Calculated properties

| Compound | System | Functional | Remark | Result |
|---|---|---|---|---|
| InGaZnO₄ in a low-density amorphous state at 5.24 g/cm³ | Zn atom (neighbours O at 1.93, 1.93, 1.95 and 2.17 Å; nearest metal Ga at 2.85 Å; 2.53 Å from the defect) at interstitial H (charge +1; as a hydroxyl; nearest metals Ga at 2.5 Å, Zn at 2.5 Å, Zn at 2.9 Å, In at 3.1 Å and In at 3.4 Å) | LAK ΔSCF on r2SCAN geometries | not checked against measurements; a learned potential made the glass; without the cell's charged background, about 0.2 eV higher per unit of positive charge | Zn 2p core-level shift (CLS) from the mean Zn binding energy in the pristine film 0.57 eV |
| amorphous 4:2:3 indium-gallium-zinc oxide | Zn atom (with a share of the trapped electrons; neighbours O at 1.98, 2.04 and 2.06 Å; nearest metal In at 2.61 Å; 3.67 Å from the defect) at an O vacancy holding one H (charge -1; as H on metal; the missing O was bonded to 3 In and 1 Zn; nearest metals In at 2.2 Å, In at 2.2 Å, Zn at 2.3 Å, In at 2.3 Å and Ga at 3.2 Å) | HSE06 ΔSCF on r2SCAN geometries | not checked against measurements; a learned potential made the glass; it may ionize in a larger cell; metals trap two of the electrons, and in HSE06 such forms are almost never as stable as charge +1; without the cell's charged background, about 0.2 eV higher per unit of positive charge | Zn 2p core-level shift (CLS) from the mean Zn binding energy in the pristine film -0.27 eV |
| amorphous 2:1:1 indium-gallium-zinc oxide | Zn atom (neighbours O at 1.95, 1.99, 2.03 and 2.46 Å; H at 1.70 Å; nearest metal Zn at 2.92 Å; 1.7 Å from the defect) at an O vacancy holding one H (charge +1; as H on metal; the missing O was bonded to 1 In, 1 Ga and 2 Zn; nearest metals In at 1.9 Å, Zn at 2.0 Å, Zn at 2.1 Å, Ga at 2.2 Å and Ga at 3.6 Å) | LAK ΔSCF on r2SCAN geometries | not checked against measurements; a learned potential made the glass; without the cell's charged background, about 0.2 eV higher per unit of positive charge | Zn 2p core-level shift (CLS) from the mean Zn binding energy in the pristine film 0.20 eV |
| amorphous oxide of Ga and Zn in the atomic ratio 1:5 | nearest metal to an H on metal at interstitial H (charge -1) | LAK ΔSCF on r2SCAN geometries | not checked against measurements; a learned potential made the glass; without the cell's charged background, about 0.2 eV higher per unit of positive charge; some sites include a lasting rearrangement of the glass; most sites probably have a lower form | Zn 2p XPS binding-energy shift from the element's average in the defect-free film (mean over 7 Zn-occupied sites) 0.20 eV; lowest Zn 2p binding energy shift among 7 Zn sites with respect to the Zn average in the defect-free film -0.12 eV; maximum ΔE_B(Zn 2p) over 7 Zn-occupied sites, referenced to the mean for Zn in the defect-free film 0.49 eV |
| amorphous 5:1:6 indium-gallium-zinc oxide | Zn atom (with a share of the trapped electrons; neighbours O at 1.90, 1.93 and 2.05 Å; nearest metal In at 2.64 Å; 4.1 Å from the defect) at interstitial H (charge -1; as a hydroxyl; nearest metals Zn at 2.1 Å, In at 2.4 Å, Zn at 2.5 Å, Zn at 2.6 Å and Zn at 2.9 Å) | r2SCAN ΔSCF | not checked against measurements; a learned potential made the glass; the structure isn't a minimum in HSE06; it may ionize in a larger cell; metals trap two of the electrons, and in HSE06 such forms are almost never as stable as charge +1; includes a lasting rearrangement of the glass; without the cell's charged background, about 0.2 eV higher per unit of positive charge | Zn 2p core-level shift (CLS) from the mean Zn binding energy in the pristine film -0.31 eV |
| amorphous 1:3:2 indium-gallium-zinc oxide | Zn atom (neighbours O at 1.86, 1.93 and 1.95 Å; nearest metal Ga at 2.91 Å; 3.51 Å from the defect) at interstitial H (charge +1; as a hydroxyl; nearest metals Ga at 2.4 Å, Ga at 2.5 Å, Ga at 2.5 Å, Ga at 2.7 Å and In at 3.2 Å) | r2SCAN ΔSCF | not checked against measurements; a learned potential made the glass; without the cell's charged background, about 0.2 eV higher per unit of positive charge | Zn 2p core-level shift (CLS) from the mean Zn binding energy in the pristine film 0.82 eV |
| amorphous oxide of In and Zn in the atomic ratio 1:3 | Zn atom (neighbours O at 1.91, 1.94 and 2.05 Å; nearest metal Zn at 2.74 Å; 3.91 Å from the defect) at interstitial H (charge +1; as a hydroxyl; nearest metals Zn at 2.3 Å, Zn at 2.4 Å, Zn at 2.5 Å, Zn at 2.6 Å and Zn at 2.7 Å) | r2SCAN ΔSCF | not checked against measurements; a learned potential made the glass; without the cell's charged background, about 0.2 eV higher per unit of positive charge | Zn 2p core-level shift (CLS) from the mean Zn binding energy in the pristine film 0.96 eV |
| amorphous In-Ga-Zn oxide (In:Ga:Zn = 1:2:1) | metal with a share of the trapped electrons at interstitial H (charge -1; with two electrons trapped on metals) | r2SCAN ΔSCF | not checked against measurements; a learned potential made the glass; without the cell's charged background, about 0.2 eV higher per unit of positive charge; some sites may ionize in a larger cell; some sites include a lasting rearrangement of the glass; most sites are probably less stable than at charge +1 | Zn 2p XPS binding-energy shift from the element's average in the defect-free film (mean over 4 Zn-occupied sites) -0.26 eV; lowest Zn 2p binding energy shift among 4 Zn sites with respect to the Zn average in the defect-free film -0.60 eV; maximum ΔE_B(Zn 2p) over 4 Zn-occupied sites, referenced to the mean for Zn in the defect-free film 0.17 eV |